First-principles data

Q: What does r²SCAN give for a Zn atom (neighbours O at 1.97, 1.98 and 2.01 Å; nearest metal Zn at 2.74 Å; 1.86 Å from the defect) with the most spin in its sphere at an O vacancy (charge +1; the missing O was bonded to 1 In, 1 Ga and 2 Zn; nearest metals Zn at 1.9 Å, Zn at 1.9 Å, In at 2.2 Å, Ga at 2.9 Å and Ga at 3.6 Å) in a-In–Ga–Zn–O with cation ratio In:Ga:Zn = 1:1:2 (remark: a learned potential made the glass; it may ionize in a larger cell; this form is never the stable one in HSE06)?
A: The l = 0 component of the spin population in the atom's PAW augmentation sphere is 0.053 electrons, the p-electron spin moment of the atom within its PAW sphere is 0.048 electrons and the d contribution to the atomic spin moment inside the PAW sphere is 0.007 electrons.

Q: What does HSE06 on r2SCAN geometries give for an O atom (neighbours Ga at 1.93 Å (which has 3 O), In at 2.18 Å (6 O), In at 2.18 Å (5 O), In at 2.23 Å (4 O); 2.77 Å from the defect) at an O vacancy holding one H (charge 0; as H on metal; the missing O was bonded to 2 In and 1 Ga; nearest metals Ga at 2.1 Å, Ga at 2.3 Å, In at 2.5 Å, In at 2.7 Å and In at 3.4 Å) in amorphous InGaZnO4 (remark: a learned potential made the glass; it may ionize in a larger cell; this form is never the stable one in HSE06)?
A: The l = 0 component of the spin population in the atom's PAW augmentation sphere is 0.010 electrons and the p-electron spin moment of the atom within its PAW sphere is 0.034 electrons.

Q: What does r²SCAN give for a Ga atom (neighbours O at 1.84, 1.84, 1.86 and 1.90 Å; nearest metal Ga at 3.16 Å; 4.13 Å from the defect) at an O vacancy (charge +1; the missing O was bonded to 4 Ga; nearest metals Ga at 1.7 Å, Ga at 2.1 Å, Ga at 2.2 Å, Ga at 2.3 Å and Ga at 3.3 Å) in Ga2O3 with an amorphous structure (remark: a learned potential made the glass; this form is never the stable one in HSE06)?
A: The l = 0 component of the spin population in the atom's PAW augmentation sphere is 0.006 electrons, the p-electron spin moment of the atom within its PAW sphere is 0.005 electrons and the d contribution to the atomic spin moment inside the PAW sphere is 0.001 electrons.

Q: What does HSE06 on r2SCAN geometries give for an H atom (neighbours Ga at 1.57 Å (which has 3 O), Ga at 1.76 Å (4 O); nearest O at 2.29 and 2.52 Å) at an O vacancy holding one H (charge 0; as H on metal; the missing O was bonded to 3 Ga; nearest metals Ga at 1.7 Å, Ga at 1.8 Å, Ga at 2.2 Å, Ga at 3.4 Å and Ga at 3.5 Å) in a-InGaO (In:Ga = 1:5) (remark: a learned potential made the glass; it may ionize in a larger cell; this form is never the stable one in HSE06)?
A: The l = 0 component of the spin population in the atom's PAW augmentation sphere is 0.003 electrons.

Task: estimate the LAK on r2SCAN geometries result for an O atom (neighbours Ga at 1.94 Å (which has 5 O), In at 2.20 Å (5 O), In at 2.23 Å (6 O); H at 1.81 Å; 1.81 Å from the defect) with the most spin in its sphere at an O vacancy holding two H (charge +1; as two H on metals; the missing O was bonded to 1 In and 2 Ga; nearest metals Ga at 1.8 Å, In at 2.4 Å, In at 3.1 Å, Ga at 3.3 Å and Ga at 3.4 Å) in a-InGaO (In:Ga = 1:2) (remark: a learned potential made the glass; this form is never the stable one in HSE06).
Answer: l = 0 component of the spin population in the atom's PAW augmentation sphere 0.015 electrons and p-electron spin moment of the atom within its PAW sphere 0.362 electrons

Task: estimate the r²SCAN result for an O atom (neighbours Zn at 1.94 Å (which has 3 O), Ga at 1.95 Å (5 O), Zn at 2.01 Å (4 O), Zn at 2.14 Å (3 O); 1.97 Å from the defect) at an O vacancy holding one H (charge 0; as H on metal; the missing O was bonded to 1 Ga and 3 Zn; nearest metals Zn at 1.7 Å, Zn at 2.0 Å, Ga at 2.2 Å, Zn at 2.3 Å and Ga at 3.3 Å) in a-GaZnO (Ga:Zn = 1:1) (remark: a learned potential made the glass; this form is never the stable one in HSE06).
Answer: l = 0 component of the spin population in the atom's PAW augmentation sphere 0.009 electrons and p-electron spin moment of the atom within its PAW sphere 0.074 electrons

Q: What does LAK on r2SCAN geometries give for a Zn atom (neighbours O at 1.93, 1.94, 2.07 and 2.08 Å; H at 1.79 Å; nearest metal Zn at 2.99 Å; 1.79 Å from the defect) at interstitial H (charge 0; as H on metal; nearest metals Zn at 1.8 Å, Zn at 2.0 Å, In at 2.2 Å, Zn at 3.1 Å and Zn at 3.1 Å) in a-InZnO (In:Zn = 1:2) (remark: a learned potential made the glass; the structure isn't a minimum in HSE06; this form is never the stable one in HSE06)?
A: The l = 0 component of the spin population in the atom's PAW augmentation sphere is -0.012 electrons, the p-electron spin moment of the atom within its PAW sphere is -0.004 electrons and the d contribution to the atomic spin moment inside the PAW sphere is 0.079 electrons.

Q: What does LAK on r2SCAN geometries give for a Ga atom (neighbours O at 1.78, 1.89, 1.89 and 1.90 Å; nearest metal Zn at 2.79 Å; 4.5 Å from the defect) at an O vacancy holding one H (charge 0; as H on metal; the missing O was bonded to 5 Zn; nearest metals Zn at 2.0 Å, Zn at 2.2 Å, Zn at 2.2 Å, Zn at 2.4 Å and Zn at 2.4 Å) in a-GaZnO (Ga:Zn = 1:5) (remark: a learned potential made the glass; it may ionize in a larger cell; this form is never the stable one in HSE06)?
A: The l = 0 component of the spin population in the atom's PAW augmentation sphere is 0.007 electrons, the p-electron spin moment of the atom within its PAW sphere is 0.007 electrons and the d contribution to the atomic spin moment inside the PAW sphere is 0.000 electrons.

Q: What does LAK on r2SCAN geometries give for a Ga atom (neighbours O at 1.82, 1.86, 1.88 and 1.91 Å; nearest metal Ga at 2.97 Å; 5.14 Å from the defect) at an O vacancy holding one H (charge 0; as H on metal; the missing O was bonded to 2 Ga and 2 Zn; nearest metals Zn at 1.8 Å, Zn at 2.2 Å, Ga at 2.7 Å, Ga at 3.1 Å and Ga at 3.4 Å) in a-In–Ga–Zn–O with cation ratio In:Ga:Zn = 1:3:6 (remark: a learned potential made the glass; this form is never the stable one in HSE06)?
A: The l = 0 component of the spin population in the atom's PAW augmentation sphere is 0.002 electrons, the p-electron spin moment of the atom within its PAW sphere is 0.001 electrons and the d contribution to the atomic spin moment inside the PAW sphere is 0.001 electrons.

Task: estimate the LAK on r2SCAN geometries result for an O atom (neighbours Ga at 1.85 Å (which has 3 O), Zn at 2.13 Å (5 O), Zn at 2.14 Å (5 O), In at 2.26 Å (5 O); 2.87 Å from the defect) at an O vacancy (charge +1; the missing O was bonded to 2 In, 1 Ga and 1 Zn; nearest metals Ga at 1.8 Å, Zn at 1.9 Å, In at 2.7 Å, In at 2.7 Å and Zn at 3.3 Å) in amorphous In-Ga-Zn oxide (In:Ga:Zn = 2:1:2) (remark: a learned potential made the glass; this form is never the stable one in HSE06).
Answer: l = 0 component of the spin population in the atom's PAW augmentation sphere 0.004 electrons and p-electron spin moment of the atom within its PAW sphere 0.048 electrons

Task: estimate the HSE06 on r2SCAN geometries result for a Ga atom (neighbours O at 1.84, 1.86 and 1.86 Å; nearest metal Ga at 2.85 Å; 1.84 Å from the defect) with the most spin in its sphere at an O vacancy holding one H (charge 0; as H on metal; the missing O was bonded to 3 Ga; nearest metals Ga at 1.8 Å, Ga at 1.8 Å, Ga at 2.0 Å, Ga at 3.5 Å and Zn at 3.5 Å) in a-In–Ga–Zn–O with cation ratio In:Ga:Zn = 1:3:2 (remark: a learned potential made the glass; it may ionize in a larger cell; this form is never the stable one in HSE06).
Answer: l = 0 component of the spin population in the atom's PAW augmentation sphere 0.080 electrons, p-electron spin moment of the atom within its PAW sphere 0.085 electrons and d contribution to the atomic spin moment inside the PAW sphere 0.010 electrons

Task: estimate the LAK on r2SCAN geometries result for a Ga atom (neighbours O at 1.81, 1.84, 1.86 and 1.89 Å; nearest metal Ga at 3.01 Å; 3.99 Å from the defect) at an O vacancy (charge +1; the missing O was bonded to 3 Ga; nearest metals Ga at 1.7 Å, Ga at 1.9 Å, Ga at 2.6 Å, Ga at 3.4 Å and Zn at 3.4 Å) in amorphous In-Ga-Zn oxide (In:Ga:Zn = 1:2:1) (remark: a learned potential made the glass; this form is never the stable one in HSE06).
Answer: l = 0 component of the spin population in the atom's PAW augmentation sphere -0.001 electrons, p-electron spin moment of the atom within its PAW sphere -0.001 electrons and d contribution to the atomic spin moment inside the PAW sphere 0.001 electrons

Task: estimate the LAK on r2SCAN geometries result for an O atom (neighbours Ga at 1.82 Å (which has 4 O), Ga at 1.85 Å (3 O), Zn at 1.89 Å (4 O); 2.93 Å from the defect) at an O vacancy (charge +1; the missing O was bonded to 1 In and 2 Ga; nearest metals Ga at 1.7 Å, Ga at 2.2 Å, In at 2.5 Å, Ga at 3.1 Å and Ga at 3.4 Å) in a-In–Ga–Zn–O with cation ratio In:Ga:Zn = 1:4:1 (remark: a learned potential made the glass; this form is never the stable one in HSE06).
Answer: l = 0 component of the spin population in the atom's PAW augmentation sphere 0.006 electrons and p-electron spin moment of the atom within its PAW sphere 0.063 electrons